{"compound": "tetragonal TiCoNi2Al4", "space_group": "P4/mmm", "system": "niobium at the titanium position, substituted fraction x = 1/4", "method": "MS0", "remark": "doubtful: it includes the strain energy of another functional's geometry", "energy of substitution [eV]": 0.37}
{"compound": "Cu4CrSe4", "space_group": "I-42m", "system": "neutral Cr vacancy, 36-atom cell, from the pure elements", "method": "r2SCAN", "formation enthalpy [eV]": 1.20}
{"compound": "hexagonal Laves phase MgIr2(10-10)", "system": "4.5 Å thin film", "method": "r2SCAN", "DOS within ~0.2 eV of E_F [states/eV per atom]": 0.668}
{"compound": "TiSi2-type RuAl2(010)", "system": "10.0 Å thin film", "method": "PBEsol", "surface energy γ [J m-2]": 2.64}
{"compound": "AuAg2Sn", "space_group": "I-4m2", "system": "(100) surface, 6.5 Å film", "method": "HSE06", "computed VBM–CBM gap [eV]": 0.00}
{"compound": "PdAu2", "space_group": "R-3m", "system": "(10-11) surface, 8.6 Å film", "method": "r2SCAN+SOC", "remark": "doubtful", "DOS within ~0.2 eV of E_F [states/eV per atom]": 0.448}
{"compound": "tetragonal NbW3Mo2", "space_group": "P4/mmm", "system": "hafnium at the tungsten position (next to 8 W), substituted fraction x = 1/12", "method": "PBEsol", "energy of substitution [eV]": -0.05}
{"compound": "hexagonal TaNi3", "space_group": "P63/mmc", "method": "MACE-MPA-0 (machine-learned potential)", "enthalpy of formation [eV per atom]": -0.36}
{"compound": "orthorhombic WPdSi", "space_group": "Pnma", "method": "r2SCAN", "remark": "doubtful: it relaxed to a cell whose proportions differ from the given one's by over 8%", "DOS within ~0.4 eV of E_F [states/eV per atom]": 0.470}
{"compound": "InAl4P5", "space_group": "Cm", "method": "PBEsol", "bulk modulus B [GPa]": 83}
{"compound": "cubic Cs2VBr6", "space_group": "Fm-3m", "system": "lead at the vanadium position, substituted fraction x = 1/4", "method": "r2SCAN+rVV10", "total spin moment per cell [μB]": 3, "largest single-site spin moment (m_max) [μB]": 1.169}
{"compound": "rhombohedral MnNi2Al4", "space_group": "R-3m", "method": "PBEsol", "length of lattice vector a [Å]": 4.040, "unit cell dimension c [Å]": 19.51}
{"compound": "CuFeSb", "system": "film, in (100) orientation,, approximately 8 Å thick", "method": "rVV10", "net spin moment [μ_B/atom]": 0.73}
{"compound": "rhombohedral PdAuIn(11-20)", "space_group": "R-3m", "system": "8.8 Å thin film", "method": "r2SCAN+SOC", "electron work function [eV]": 4.43}
{"compound": "orthorhombic Ba3SrSb4O14", "space_group": "Amm2", "method": "PBEsol", "enthalpy of formation [eV per atom]": -2.09}
{"compound": "orthorhombic Y3Cu3PdGa4", "space_group": "Imm2", "method": "r2SCAN", "D_calc [g cm⁻³]": 7.028, "mean NN distance [Å]": 2.648, "length of lattice vector a [Å]": 4.089, "unit cell dimension b [Å]": 14.25, "unit cell dimension c [Å]": 6.835, "mean bond length at the Pd site for 6-fold coordination [Å]": 2.782}